Computed values

GGA-PBEsol predicts that In2AsN (space group Cm) has an average distance from the In site to its first coordination shell of 2.193 angstrom.

PBE+U predicts that FeNi6O8 (space group R-3m) has a lattice parameter a of 5.960 angstrom and a lattice parameter c of 14.52 angstrom.